First-principles data

Formula & Symmetry & Method & Remark & Result \\
\hline
Mo2S5 & P1 & r2SCAN+rVV10 & - & density 4.20 g/cm³; ΔE vs. competing phases 9 meV/atom; E$_{coh}$ 4.75 eV/atom \\
Al7 La3 & Cmcm & r2SCAN meta-GGA & - & cell volume per atom 24 Å³/atom \\
Bi5 Ge4 Hf1 & Pm & r2SCAN+rVV10 & - & density 9.06 g/cm³; ΔE vs. competing phases 101 meV/atom; E$_{coh}$ 3.62 eV/atom; D(E$_F$) 0.27 per eV per atom \\
Bi1 F1 Fe1 Mo1 O6 Pb1 (021) surface & Cc & r2SCAN+rVV10 & perhaps lowered by a distortion & E$_{surf}$ 0.3 J/m2 \\
Ge1 Ta4 & P4/nbm & r2SCAN meta-GGA & - & cell volume per atom 17 Å³/atom \\
BiCoMn2O6 & P-3m1 & r2SCAN+U+rVV10 & - & cell volume per atom 12 Å³/atom \\
Dy1 Ni1 O4 Pt1 & C2/c & r2SCAN+U & - & cell volume per atom 11 Å³/atom \\
Cl6 Cs4 Mn1 & R$\bar{3}$c & r2SCAN+U+rVV10 & - & bulk modulus K 18 GPa \\